Compound & Symmetry & Case & Method & Remark & Result \\
\hline
diamond cubic silicon & Fd-3m & B interstitial, charge state +1 & r²SCAN & such values missed their lab check; one k-point can split like atoms by about 0.3 eV; the frozen core may make Si's shifts 10 to 20% too large & initial-state Si 2p binding-energy shift from the perfect crystal (mean over 3 atoms 4.6 Å from the defect's centre) 0.23 eV \\
4H-silicon carbide & - & F dopant on a C site complexed with a C vacancy, 4H polytype, charge state +1, at the C site with 4 Si neighbors at 1.89 Å and the C site with 4 Si neighbors at 1.88–1.90 Å & r²SCAN & such values missed their lab check; the frozen core may make Si's shifts 10 to 20% too large & initial-state Si 2p binding-energy shift from the perfect crystal (one atom 1.6 Å from the defect's centre) 0.71 eV; initial-state Si 2p binding-energy shift from the perfect crystal (one atom 2.2 Å from the defect's centre) 1.17 eV; initial-state Si 2p binding-energy shift from the perfect crystal (mean over 2 atoms 2.5 Å from the defect's centre) 0.54 eV; initial-state Si 2p binding-energy shift from the perfect crystal (mean over 2 atoms 3.0 Å from the defect's centre) 0.66 eV; initial-state Si 2p binding-energy shift from the perfect crystal (one atom 3.3 Å from the defect's centre) 0.39 eV \\